At the rev-vdW-DF2 level, the (100) facet of Y2Au2Bi [#127] (t_film = 3.9 Å) shows a mean density of states in a window of roughly ±0.2 eV centred on EF of 0.623 states/eV per atom.
At the r2SCAN+rVV10 level, the (010) surface of NaNiO2 [P21/c] (7.5 Å film) shows an electron work function of 3.85 eV.